Calculated properties

[Y(H2PO4)2(H2O)6]⁺(aq), square antiprismatic, singlet, ligand bound by 2 phosphoryl O, protonated at phosphoryl O ×4; ligand, in any protonation state: phosphate
functional: B3LYP-D4/C-PCM with 12 explicit outer waters
mean bond length from Y to the ligand's phosphoryl O: 2.327 Å
mean bond length from Y to water: 2.449 Å
number of hydrogen bonds donated to the outer waters: 13
number of hydrogen bonds accepted from the outer waters: 8